Crystal	Symmetry	Functional	Result
NiPt2Zn	Cmmm	r2SCAN	resistivity–mean free path product along the worst axis 9.65 ×10⁻¹⁶ Ω m²; transport spin polarization P_t 19 %
NiPt6Cu5	#10	r2SCAN	resistivity–mean free path product along the worst axis 12.3 ×10⁻¹⁶ Ω m²; transport spin polarization P_t 49 %
Y5GeSe4	#71	r2SCAN	resistivity–mean free path product along the worst axis 23.0 ×10⁻¹⁶ Ω m²
CaSc2Ga9	#123	r2SCAN	resistivity–mean free path product along the worst axis 11.4 ×10⁻¹⁶ Ω m²
HfTa3Ga2	Fmm2	r2SCAN	resistivity–mean free path product along the worst axis 27.1 ×10⁻¹⁶ Ω m²
YPt2GeSi	#129	r2SCAN	resistivity–mean free path product along the worst axis 20.0 ×10⁻¹⁶ Ω m²
Mg3Pd2Al9	#71	r2SCAN	resistivity–mean free path product along the worst axis 18.8 ×10⁻¹⁶ Ω m²
Y2ScAgC	#123	r2SCAN	resistivity–mean free path product along the worst axis 27.0 ×10⁻¹⁶ Ω m²; transport spin polarization P_t -17 %
La3Cu2Au4	#12	r2SCAN	resistivity–mean free path product along the worst axis 18.8 ×10⁻¹⁶ Ω m²
Na2MnNpTe4	#10	r²SCAN+rVV10	resistivity–mean free path product along the worst axis 163 ×10⁻¹⁶ Ω m²; transport spin polarization P_t 100 %
CuAgZn	#44	r2SCAN	resistivity–mean free path product along the worst axis 9.68 ×10⁻¹⁶ Ω m²
Cr2Os3Ir3	#6	r2SCAN	resistivity–mean free path product along the worst axis 16.1 ×10⁻¹⁶ Ω m²